Calculated properties

When the (100) surface of Ti2Ni in Fd-3m is calculated with DFT (r2SCAN), the work function Φ is 3.7 eV. When the (110) surface of Pu2Tl3 in I4/mmm is calculated with DFT (r2SCAN), the work function Φ is 3.2 eV.